When CsCu4P2 in #166 is calculated with r²SCAN, the bulk modulus is 70 GPa.
We ran r²SCAN on Cd2C2O3SI4 in #1 and found that its bulk modulus is 6 GPa.
When Zr2TiC2 in P-3m1 is calculated with r2SCAN+rVV10, the bulk modulus is 153 GPa.
We ran r2SCAN+rVV10 on ReI3 in #11 and found that its bulk modulus is 14 GPa.
When Li3TaTe4 in P-43m is calculated with r2SCAN+rVV10, the bulk modulus is 9 GPa.
When MoGaB in #63 is calculated with r²SCAN, the bulk modulus is 226 GPa.
We ran r²SCAN on La2LuGa4AlO12 in #73 and found that its bulk modulus is 168 GPa.
We ran r²SCAN on MgCdO2 in #33 and found that its bulk modulus is 116 GPa.
We ran GGA-PBEsol on TiNbAl2 in #139 and found that its bulk modulus is 139 GPa.
When CaTaN2 in #166 is calculated with r²SCAN, the bulk modulus is 214 GPa.
We ran r²SCAN on MgAl2O4 in #156 and found that its bulk modulus is 196 GPa. Measurements on MgAl2O4 (spinel, Fd-3m) find a bulk modulus of 197.9 GPa (298 K, adiabatic, from single-crystal constants).
We ran r2SCAN+U on Li15CuNi4(PO4)8 in #1 and found that its bulk modulus is 58 GPa.
We ran r²SCAN on Pd2Se in #62 and found that its bulk modulus is 110 GPa.
We ran r²SCAN on Hf15TaGe16 in #8 and found that its bulk modulus is 139 GPa.
We ran r²SCAN on Sr5Rh16O32 in #10 and found that its bulk modulus is 103 GPa.
When Ni3Pt in #194 is calculated with r²SCAN, the bulk modulus is 204 GPa.
We ran r²SCAN on Dy4O5S in #164 and found that its bulk modulus is 145 GPa.
We ran r2SCAN+rVV10 on Bi4Mg3Te9 in #12 and found that its bulk modulus is 38 GPa.
We ran r²SCAN on Pb3BiIr4O14 in #12 and found that its bulk modulus is 166 GPa.
When ScHfFe3Al in #186 is calculated with r²SCAN, the bulk modulus is 122 GPa.
When BaCu2SnS4 in #20 is calculated with r²SCAN, the bulk modulus is 33 GPa.
When Ti12V2Mo2N15 in #71 is calculated with r²SCAN, the bulk modulus is 290 GPa.
We ran r2SCAN+rVV10 on Cu2ZnGeTe4 in I-4 and found that its bulk modulus is 57 GPa.
We ran r²SCAN on TaAsS2 in #164 and found that its bulk modulus is 35 GPa.
We ran r2SCAN+rVV10 on Sr4SiTeSe in #62 and found that its bulk modulus is 28 GPa.
When Sr2SiO4 in #62 is calculated with r²SCAN, the bulk modulus is 82 GPa.
We ran r2SCAN+rVV10 on InSb4Te7 in P-3m1 and found that its bulk modulus is 33 GPa.
We ran r²SCAN on PrScS3 in #62 and found that its bulk modulus is 80 GPa.
We ran r2SCAN+rVV10 on CsHf8N10 in #160 and found that its bulk modulus is 127 GPa.
We ran r2SCAN+rVV10 on Li2TeO4 in #60 and found that its bulk modulus is 90 GPa.
We ran r²SCAN on Mg12TeS11 in #11 and found that its bulk modulus is 75 GPa.
When NdNiGe in Pnma is calculated with GGA-PBEsol, the bulk modulus is 95 GPa.